Simulation summary

At the vdW-DF-cx level, PbSn2SSe2 (P3m1) shows an average volume per atom of 27.1 Å³ per atom.
At the DFT-LDA level, Sr2SnPbO6 (#99) shows an average volume per atom of 14.3 Å³ per atom.
According to PBEsol+D3(BJ), SiSe2 (P21/c) (remark: doubtful: it includes the strain energy of another functional's geometry) has a relative energy E_rel (reference: Ibam structure) of -32.91 meV/atom.
According to r2SCAN meta-GGA, Li2Mn3TeO8 (#186) has a net magnetization of 0.93 Bohr magnetons per atom.
At the DFT (PBE) level, B2 NbRu (#221) (remark: doubtful: the cell is unstable against strain in DFT) shows an elastic modulus C11 of 138.1 GPa, an elastic modulus C12 of 281.7 GPa and an elastic modulus C44 of 70.51 GPa.
According to PBE+D3(BJ), CuPt-ordered In0.5Ga0.5Sb (biaxially strained by -2.4% in the (0001) plane) has an average volume per atom of 31.3 Å³ per atom.
At the DFT-LDA level, Ba2OS (#166) shows a calculated minimum direct band gap of 1.859 eV.
According to DFT (PBEsol), Ga2AlPAs2 (#6) (biaxially strained by -2% in the (001) plane) has a maximum distance from Al to its first-shell neighbors of 2.453 Å and an out-of-plane strain normal to (001) of 0.991 %.
Experimentally, PbSe (Fm-3m) has a shear modulus of 25.9 GPa (clausthalite), a Young's modulus of 65.2 GPa (300 K, ultrasonic pulse-echo), a C11 of 117.8 GPa (cubic, single crystal, 298 K), a C12 of 19.3 GPa (rock salt, 298 K) and a C44 of 15.91 GPa (298 K). According to DFT (PBE), rock-salt lead selenide has a polycrystalline shear modulus in the Voigt-Reuss-Hill approximation of 27.33 GPa, a Hill-averaged Young's modulus of 68.63 GPa, an elastic modulus C11 of 115.7 GPa, an elastic modulus C12 of 12.39 GPa and an elastic modulus C44 of 17.32 GPa.
At the rigid-ion Morse (force field) level, rutile GeO2 (P42/mnm) (+1% biaxial strain in the (001) plane) shows an energy relative to the unstrained structure of 2.826 meV/atom and a mean in-plane stress σ∥ (positive = tensile) of 4.701 GPa.
Experiment gives CsBr (Pm-3m) a formation enthalpy of -395 kJ/mol (298 K). At the DFT (PBE) level, rock-salt CsBr (Fm-3m) shows a ΔHf of -2.10 eV per atom.
According to PET-MAD-S 1.6 (machine-learned potential), ordered Ta0.5Nb0.5C (#8) has a bulk modulus B0 of 233 GPa.